crystal & symmetry & system & theory & volume [Å³ per atom] \\
\hline
ScGaO$_{3}$ & Cm & -2.4% biaxial strain in the (010) plane & DFT (r2SCAN) & 11 \\